Crystal, System, Theory, Remark, Internuclear distance r between the attacked aluminum and the leaving nitrogen [angstrom], r(Al_attacked–N_molecule) [angstrom], d(N_molecule–H_transferred) [angstrom], N···H distance (leaving atom to transferred atom) [angstrom]
amorphous-phase Al3O3N, "reaction Al-N + NH3 → Al-NH2 + H-N of one molecule with one Al-N bond, at one 1.88 Å bond picked for a low transition state and for a low product, with the attacked Al bonded to 4 O and 1 N, and the leaving N to 4 Al at angles of 89°, 109° and 110° to the bond, in the product", r2SCAN+rVV10, a learned potential made the glass; other bonds change too; the attacked bond doesn't fully break, 1.99, 1.97, 2.65, 1.02